First-principles data

Formula, Space group, Functional, Remark, ΔHf [eV atom⁻¹]
Ge1 Sb3 Zn4, "Pm-3m, No. 221", HSE06, -, 0.19
mercury cadmium telluride (Hg5Cd2Te7), "R-3m, No. 166", PET-OMat-S (machine-learned potential), -, -0.08
tantalum gold mercury carbide (Ta4AuHgC2), "P-6m2, No. 187", PBEsol, -, -0.46
lithium mercury aluminum selenide (LiHg2AlSe4), "I-42m, No. 121", PBEsol, -, -0.62
Ag2 S1 Se3 Si1 Zn1, "Cm, No. 8", HSE06, doubtful: it includes the strain energy of another functional's geometry, -0.49
intermetallic Y2Pt3PdSn2, "P3m1, No. 156", r2SCAN, -, -1.06
PdNiCuSn, Pmmm, r²SCAN-L, -, -0.18
Be2 Bi1 Ge2 P3, "C2, No. 5", PET-MAD-S 1.6 (machine-learned potential), -, -0.13
intermetallic Co2CuAl4, "C2/m, No. 12", HSE06, doubtful: it includes the strain energy of another functional's geometry, -0.14
niobium cobalt silicide (NbCoSi), "F-43m, No. 216", LDA, -, -0.72
C6H9N3O2, P21, HSE06+D3(BJ), doubtful: it includes the strain energy of another functional's geometry, -0.36
La2CoIn8, P4/mmm, r²SCAN+rVV10, doubtful: it includes the strain energy of another functional's geometry, -0.44
Ba2 Cu2 O2 S2 Zn1, "I4/mmm, No. 139", PBEsol, -, -1.48
palladium nickel silicide (Pd2NiSi4), "R-3m, No. 166", r2SCAN, -, -0.30
Ga2 Na2 Se1 Te3, "Fmm2, No. 42", LAK, doubtful: it includes the strain energy of another functional's geometry, -0.71
rubidium calcium magnesium antimonide (Rb2CaMgSb2), "P-4m2, No. 115", PET-MAD-S 1.6 (machine-learned potential), -, -0.87